{"compound": "chalcopyrite silver thioaluminate", "system": "substitutional Pt on the Ag site (PtAg), on 1 of 8 sublattice sites", "method": "RS-DDH", "remark": "doubtful", "theoretical maximum gap around the Fermi energy [eV]": 1.776, "observed": "undoped AgAlS2 (chalcopyrite, I-42d): band gap = 3.13 eV"}
{"compound": "BaPbMgF6", "space_group": "Cmcm", "method": "r2SCAN meta-GGA", "mean atomic volume [Å^3/atom]": 14.1}
{"compound": "orthorhombic Ru3CoRh2Al6 intermetallic", "space_group": "No. 65", "system": "neutral missing Ru atom (VRu) (site 1 of 2), calculated in a cell of 36 atoms", "method": "r2SCAN meta-GGA", "near-Fermi-level density of states (DOS, window half-width ≈ 0.4 eV) [states/eV per atom]": 0.398}
{"compound": "rhombohedral Pt2AuSn4 intermetallic", "space_group": "No. 166", "system": "(10-11) facet, 11.3 Å thick", "method": "DFT (PBEsol)", "E_vac − EF [eV]": 4.37}
{"compound": "tetragonal InLi2SbSe4", "space_group": "No. 119", "system": "(1 0 0) facet, 8.4 Å thick", "method": "DFT-LDA", "ionisation energy [eV]": 4.91}
{"compound": "rhombohedral C3NS4Y8", "space_group": "No. 166", "system": "neutral missing C atom (VC), 32-atom supercell, referenced to the pure elements", "method": "r2SCAN meta-GGA", "defect formation energy [eV]": 2.14}
{"compound": "cubic WGa4 intermetallic", "space_group": "No. 229", "system": "substitutional Mn on the W site (MnW), on 1 of 5 sublattice sites", "method": "r2SCAN meta-GGA", "lattice parameter a [Å]": 5.780, "average distance from the dopant site to its 8 nearest neighbors [Å]": 2.437, "ΔV/V (per-atom volumes) [%]": -3.315}
{"compound": "La3Ir7Cu2", "space_group": "C2/m", "system": "neutral Ir vacancy (7-fold site), 36-atom cell", "method": "r2SCAN+SOC", "near-Fermi-level density of states (DOS, window half-width ≈ 0.4 eV) [states/eV per atom]": 0.649}
{"compound": "Ti2RhC", "space_group": "R-3m", "system": "(11-20) surface, 8.9 Å film", "method": "HSE12", "remark": "doubtful: it includes the strain energy of another functional's geometry", "surface energy per unit area [J/m^2]": 2.50}
{"compound": "orthorhombic Ga2GeNa2Se6", "space_group": "No. 43", "system": "substitutional Al on the Ge site (AlGe), on 1 of 4 sublattice sites", "method": "r2SCAN+rVV10", "remark": "doubtful: the moment doesn't fit the electron count, so bands are partly filled on this k-mesh", "net spin magnetisation per cell [μ_B]": 0.722, "highest spin moment of any atom [μ_B]": 0.104}
{"compound": "FeF2", "space_group": "Pa-3", "method": "PBEsol+DMFT", "largest long-lived d-shell local moment in the paramagnetic state [μ_B]": 3.922, "largest instantaneous d-shell moment m_inst [μ_B]": 3.932}
{"compound": "monoclinic cesium lead zinc sulfide (Cs2PbZn2S4)", "space_group": "No. 12", "method": "MACE-MPA-0 (machine-learned potential)", "remark": "without LO-TO splitting", "highest phonon wavenumber at q = 0 (without LO–TO splitting) [cm^-1]": 285}
{"compound": "monoclinic platinum palladium selenide (PtPd3Se8)", "space_group": "No. 12", "system": "2D sheet, 2-layer-thick film", "method": "rVV10", "cleavage energy Ecl [J/m^2]": 0.71}
{"compound": "trigonal Co2NiAl3 intermetallic", "space_group": "No. 156", "system": "neutral Co antisite on the Ni site (CoNi), 54-atom supercell, referenced to the pure elements", "method": "r2SCAN meta-GGA", "remark": "doubtful: the cells may differ in a second way, such as a distortion that only some of them made, so their differences needn't come from the stated change", "defect formation energy [eV]": 0.37}
{"compound": "tetragonal W8Ru intermetallic", "space_group": "No. 139", "system": "(1 1 0) facet, 13.3 Å thick", "method": "r2SCAN meta-GGA", "surface energy per unit area [J/m^2]": 3.55}
{"compound": "hexagonal vanadium diboride", "system": "substitutional Cl on the B site (Cl_{B}), on 1 of 16 sublattice sites", "method": "SCAN", "near-Fermi-level density of states (DOS, window half-width ≈ 0.4 eV) [states/eV per atom]": 0.431}